| Formula | System | Method | Remark | Result |
|---|---|---|---|---|
| outward migration of hydrogen at Mo(110) | the most weakly bound atom of an adsorbed layer of 14.3 H atoms/nm² (8 per cell), with the others left on the surface, from its most stable site up to 2.15 Å deep to that on the surface, no tunneling | rev-vdW-DF2 + harmonic transition-state theory | not checked against measurements; rough, as the saddle is mainly a motion of other atoms; the saddle leads to a state with another adatom moved | log10 of the rate constant in s⁻¹ (200 °C) 12.7; log10 of the rate constant in s⁻¹ (300 °C) 12.8; log10 of the rate constant in s⁻¹ (400 °C) 12.9 |
| hydroxylated α-cristobalite SiO₂(101) with 4.9 single silanols per nm² | reaction O-SiH(NMe2)2* + H2O2 → O-Si(NMe2)2(OH)* + H2O (oxidant's insertion; following O-H* + SiH(NMe2)3 → O-SiH(NMe2)2* + HNMe2; the grafted Si is bonded to one O of the surface), 1.63 nm² cell | transition-state theory on ωB97M-V//r²SCAN+rVV10 with a CCSD(T) cluster correction | not checked against measurements | log10 of the rate of crossing the barrier in s⁻¹ (from the gas at 1 Torr, per free site, 100 °C) -6.4; log10 of the rate of crossing the barrier in s⁻¹ (from the gas at 1 Torr, per free site, 200 °C) -4.7; log10 of the rate of crossing the barrier in s⁻¹ (from the gas at 1 Torr, per free site, 300 °C) -3.5; log10 of the rate of crossing the barrier in s⁻¹ (from the gas at 1 Torr, per free site, 400 °C) -2.7; log10 of the rate constant of crossing the barrier in s⁻¹ (from the adsorbed state, 100 °C) -4.1; log10 of the rate constant of crossing the barrier in s⁻¹ (from the adsorbed state, 200 °C) -0.4 |
| isolated neutral B–W diatomic system | lowest electronic state found, relative to the separate atoms | scalar-relativistic CCSD(T) | not checked against measurements | interaction energy (0.15 Å apart) 10802.4 eV; interaction energy (0.2 Å apart) 5943.3 eV; interaction energy (0.25 Å apart) 3612.5 eV; interaction energy (0.3 Å apart) 2357.2 eV; interaction energy (0.35 Å apart) 1599.8 eV; interaction energy (0.4 Å apart) 1112.3 eV |
| aminated monoclinic HfO2(001), with 3.8 bridging NH2 and 3.8 bridging OH per nm² | band of the rock of NH2 bonded to two Hf (4 modes per cell), 1.1 nm² cell | r²SCAN+rVV10 | such values missed their lab check in r2SCAN+rVV10 | harmonic wavenumber (intensity-weighted mean) 584 cm-1; harmonic wavenumber with D in place of H 468 cm-1 |
| NHN adsorbed on the Ni (111) facet | - | RPBE//rev-vdW-DF2 | the same calculation in rev-vdW-DF2 missed its lab check | formation energy (against NH3(g) and H2(g)) 2.41 eV |
| Si(100)-(2×1), with one Cl on each dimer atom | etch step (*Si)2(*SiCl)Si• + BCl3(g) → (*Si)2(*SiCl)SiCl + BCl2(g) (the dangling bond taking Cl from BCl3), 1.18 nm² cell | HSE06-D3(BJ)//r²SCAN+rVV10 with a ωB97M-V cluster correction | not checked against measurements | adsorption energy before reaction (negative if bound) -0.35 eV; reaction energy (from the separated reactants to the separated products) 0.94 eV; reaction energy (from the separated reactants to the adsorbed products, before desorption) 0.70 eV; desorption energy of the gaseous product 0.23 eV |
| vacuum-separated Hf₀.₅Zr₀.₅O₂ (010) slab containing 6 cation planes and constructed from the nonpolar orthorhombic structure (space group Pbcn) | indexed on a 4.9 × 5.7 × 5.2 Å cell, Hf and Zr in alternate planes, with 1 H2O taken up on each face per 26 Å² cell | r²SCAN+rVV10 | not checked against measurements; it may have no barrier to the lower form; sensitive to the arrangement of H; only metastable | mean bond length in cation layer 1 (counted from the face with the higher vacuum level) 2.058 Å; mean bond length in cation layer 2 (counted from the face with the higher vacuum level) 2.090 Å; mean bond length in cation layer 3 (counted from the face with the higher vacuum level) 2.089 Å; mean bond length in cation layer 4 (counted from the face with the higher vacuum level) 2.089 Å; mean bond length in cation layer 5 (counted from the face with the higher vacuum level) 2.088 Å; mean bond length in cation layer 6 (counted from the face with the higher vacuum level) 2.047 Å |
| OH on Rh(111) with 9.9 preadsorbed O atoms per nm² | 1.01 nm² cell | r²SCAN+rVV10//rev-vdW-DF2 | the same calculation in rev-vdW-DF2 missed its lab check on clean surfaces; the layer rearranges into a higher form than its reference, and a lower one may exist; the search may have missed a lower arrangement of the layer; the slab's lower magnetic state isn't used | formation energy (against H2O(g) and H2(g)) 0.63 eV; change in adsorption energy from the clean surface (positive if weaker) 0.81 eV |